Simulation summary

Crystal, Symmetry, Case, experimental value, Theory, Remark, Result
cubic Eu1 Mg1, "Pm3̄m, No. 221", "-3% uniaxial strain along [001], other dimensions held", -, PBE, doubtful, density of states N(E) averaged over approximately EF ± 0.2 eV 1.615 states/eV per atom; spin polarization ratio near the Fermi energy 56.58 %
orthorhombic Ga2 Pt2 Sr1 Ti1, "Imm2, No. 44", at 0.5 GPa, -, PBEsol, -, average volume per atom 19 Å3/atom
hexagonal pentamolybdenum trisilicide, "P6₃/mcm, No. 193", -, -, PBE, "doubtful: the average over energy may be far from the value at the Fermi level itself, and can even change the other way", density of states N(E) averaged over approximately EF ± 0.4 eV 0.829 states/eV per atom
orthorhombic Bi3 Ga1 In2, "Imm2, No. 44", -, -, PBEsol, -, volumetric mass density 7.167 g cm⁻³; avg. NN distance rNN 2.798 Å; a 4.654 Å; unit-cell parameter b 13.97 Å; unit-cell edge length c 6.600 Å; avg. NN distance at the Bi site (4 neighbors) 2.855 Å
orthorhombic Co9 Fe1, "Amm2, No. 38", -2% uniaxial strain along [010], -, PBE, -, average volume per atom 11 Å3/atom
3R-CuRhO₂, -, "+3% biaxial strain in the (0001) plane, other dimensions held", -, PBEsol, -, strain energy per atom 20.24 meV/atom; average in-plane stress (tensile positive) 9.246 GPa
trigonal Pt2 Se6 Sn1, "P3̄m1, No. 164", +1% biaxial strain in the (0001) plane, -, r2SCAN+D3(BJ), -, lattice strain Δd/d0 of the (0001) planes -1.710 %
tetragonal Na2 O3 Zn2, "P4₃2₁2, No. 96", -1% biaxial strain in the (100) plane, -, PBEsol, -, calculated VBM–CBM gap 1.3 eV
hexagonal Cu1 Ga2 N4 Si1, "P6̄m2, No. 187", "+2.25% biaxial strain in the (0001) plane, other dimensions held", -, PBEsol, -, calculated VBM–CBM gap 0.0 eV
hexagonal Hg1 Se2 Zn1, "P6₃mc, No. 186", -, -, PBEsol, -, B0 56 GPa
HfSnO4, Cmmm, -, -, PET-MAD-S 1.6+D3(BJ) (machine-learned potential), without LO-TO splitting, ω_max(Γ) 786 cm-1
monoclinic O5 Sn1 W1, "Pm, No. 6", -, -, PBE, doubtful, effective mass of electrons 0.53 mₑ
Se4 Sn1 Ti1, -, 2D sheet, -, LDA, -, WF 5.8 eV
wurtzite gallium(III) nitride, "P6₃mc, No. 186", +1% biaxial strain in the (0001) plane, unstrained GaN (P63mc): static permittivity 8.9 (300 K), PBE, -, εs 11
TaVS5, Pm, -, -, PBE, -, enthalpy of formation -0.5 eV/atom
hcp ruthenium metal, "P6₃/mmc, No. 194", +1.5% biaxial strain in the (10-10) plane, -, LDA, -, density of states N(E) averaged over approximately EF ± 0.2 eV 0.803 states/eV per atom; average Fermi velocity 6.573 10⁵ m/s; strain energy per atom 12.58 meV/atom; average in-plane stress (tensile positive) 10.80 GPa
tetragonal Ba2 O6 Sn1 Ti1, "P4/mmm, No. 123", -, -, revTPSS, -, harmonic mean of the directional hole effective masses 1.253 mₑ
monoclinic tantalum(V) oxide, "C2/m, No. 12", +0.8% uniaxial strain along [010], unstrained Ta2O5 (rhombic): density 8.2 g/cm³, PBEsol, -, a 8.486 Å; unit-cell parameter b 6.779 Å; unit-cell edge length c 5.694 Å; volumetric mass density 5.901 g cm⁻³; avg. NN distance rNN 1.877 Å; smallest first-neighbour distance of oxygen 1.855 Å
monoclinic Hf1 Se4 Ta1, "C2/m, No. 12", -3% biaxial strain in the (001) plane, -, LDA, -, calculated VBM–CBM gap 0.0 eV
orthorhombic Hf1 Nb1 O4, "Cmmm, No. 65", -, -, SevenNet-0 (machine-learned potential), -, B0 207 GPa
Nb1 Ni1 Se4, -, 2D sheet, -, PBEsol, -, calculated VBM–CBM gap 0.0 eV
cubic Ca1 Pd1, "Pm3̄m, No. 221", on the lattice of CaHg, -, PBE, doubtful, average Fermi velocity 6.603 10⁵ m/s
monoclinic Al1 N6 Sc5, "C2/m, No. 12", -, -, PBEsol, -, avg. NN distance at the Al site (6 neighbors) 2.146 Å
WMoTeSe3, P1, -1% uniaxial strain along [001], -, r2SCAN+rVV10, doubtful, effective mass of electrons 0.55 mₑ